Computed values

A (111) slab of Co (cobalt) (Fm-3m) (film 14.0 angstroms in thickness) was studied in LDA, where its density of states within about 0.2 eV of the Fermi level equals 1.137 states/eV per atom, its spin polarisation near the Fermi level equals -69.29 % and its largest spin moment on one atom equals 1.688 μB.
Within PBE+rVV10L, a (111) slab of bcc iron (film 7.2 angstroms in thickness) is found to have a density of states within about 0.2 eV of the Fermi level of 1.220 states/eV per atom, a spin polarisation near the Fermi level of 6.16 % and a largest spin moment on one atom of 2.778 μB.
Within LDA, a (001) slab of monoclinic cobalt diantimonide (film 8.6 angstroms in thickness) (remark: doubtful) is found to have a density of states within about 0.2 eV of the Fermi level of 0.804 states/eV per atom.
A (001) thin film of intermetallic PdAu (approx. thickness: 12 Å, orientation: {111} (parent cubic basis), substitution: Ni for outermost Pd) was studied in WC, where its density of states within about 0.2 eV of the Fermi level equals 1.120 states/eV per atom, its spin polarisation near the Fermi level equals -62.55 % and its largest spin moment on one atom equals 0.683 μB.
A (100) thin film of InBi (indium bismuthide) (around 10 angstroms thick, outermost bismuth swapped out for phosphorus) was studied in PBE (remark: doubtful), where its density of states within about 0.2 eV of the Fermi level equals 0.285 states/eV per atom.
The (010) surface of orthorhombic PtSi (Pnma) (3.6 Å film) was studied in optB88-vdW, where its density of states within about 0.2 eV of the Fermi level equals 0.579 states/eV per atom.
Within r2SCAN, a (001) slab of tetragonal tungsten disilicide (film 7.9 angstroms in thickness) is found to have a density of states within about 0.2 eV of the Fermi level of 0.487 states/eV per atom.
An isolated sheet of HfZrSe<sub>3</sub>Te (Pm) (1 monolayer) was studied in LDA (remark: doubtful), where its density of states within about 0.2 eV of the Fermi level equals 0.140 states/eV per atom.
Within PBE, a (10-10) thin film of NbN (niobium nitride) (around 8 angstroms thick, outermost niobium swapped out for hafnium) is found to have a density of states within about 0.2 eV of the Fermi level of 0.404 states/eV per atom.
A (100) slab of yttrium nickel silicide YNi<sub>2</sub>Si<sub>2</sub> (I4/mmm) (film 7.9 angstroms in thickness) was studied in LDA, where its density of states within about 0.2 eV of the Fermi level equals 0.646 states/eV per atom.
The (001) surface of PdSe2 (Pa-3) (12.5 Å film) was studied in r2SCAN, where its density of states within about 0.2 eV of the Fermi level equals 0.394 states/eV per atom.
The (010) surface of Zr2NbMoC4 (C2/m) (6.4 Å film) was studied in PBE, where its density of states within about 0.2 eV of the Fermi level equals 0.424 states/eV per atom.
A (10-10) thin film of ZrN (zirconium nitride) (thickness t ≈ 8 Å) was studied in LDA, where its density of states within about 0.2 eV of the Fermi level equals 0.387 states/eV per atom.
A (111) slab of body-centered cubic potassium (film 12.1 angstroms in thickness) was studied in PBEsol, where its density of states within about 0.2 eV of the Fermi level equals 0.771 states/eV per atom.
Within vdW-DF-cx, the (001) surface of rock-salt LuBi (Fm-3m) (9.2 Å film) is found to have a density of states within about 0.2 eV of the Fermi level of 0.156 states/eV per atom.
Within LDA, intermetallic RuRhCoAl<sub>3</sub> (Amm2) is found to have a density of states within about 0.2 eV of the Fermi level of 0.285 states/eV per atom.
A (001) slab of rock-salt tantalum carbide (Fm-3m) (film 6.7 angstroms in thickness) was studied in r2SCAN, where its density of states within about 0.2 eV of the Fermi level equals 0.305 states/eV per atom.
ordered Ta<sub>0.5</sub>Nb<sub>0.5</sub>C (R-3m) was studied in vdW-DF-cx, where its density of states within about 0.2 eV of the Fermi level equals 0.345 states/eV per atom and its mean Fermi velocity equals 7.467 10⁵ m/s.
The (001) surface of MgAg2 (Cmcm) (9.5 Å film) was studied in PBE, where its density of states within about 0.2 eV of the Fermi level equals 0.306 states/eV per atom.
Within PBE+D3(BJ), the tantalum palladium sulfide Ta<sub>2</sub>PdS<sub>6</sub> (C2/m) is found to have a density of states within about 0.2 eV of the Fermi level of 0.140 states/eV per atom.
The (010) surface of Na6ZnGe2 (C2/m) (10.4 Å film) was studied in r2SCAN+D3(BJ), where its density of states within about 0.2 eV of the Fermi level equals 0.198 states/eV per atom.
A (101) slab of β-tin (film 17.0 angstroms in thickness) was studied in PBE, where its density of states within about 0.2 eV of the Fermi level equals 0.534 states/eV per atom.
Within PBE+SOC, a (001) slab of FeB-type hafnium monosilicide (Pnma) (film 7.9 angstroms in thickness) is found to have a density of states within about 0.2 eV of the Fermi level of 0.763 states/eV per atom.
Within PBEsol, a (100) slab of tin silicide SnSi<sub>2</sub> (I4/mmm) (film 5.0 angstroms in thickness) (remark: doubtful) is found to have a density of states within about 0.2 eV of the Fermi level of 0.345 states/eV per atom.